* zirconium copper silicide ZrCuSi₂ (space group #129), (100) surface, 7.4 Å thin film: DFT-PBEsol ⟨d_NN⟩ 2.452 Å, film thickness (nucleus to nucleus) 5.697 Å, minimum nearest-neighbour distance 2.264 Å
* Hf₄Nb₂C₃N₃ (space group #10), neutral vacancy on the Nb sublattice (next to 4 C and 2 N), periodic cell with 24 atoms: MS0 electronic density of states near the Fermi level (within about 0.4 eV) 0.202 states/eV per atom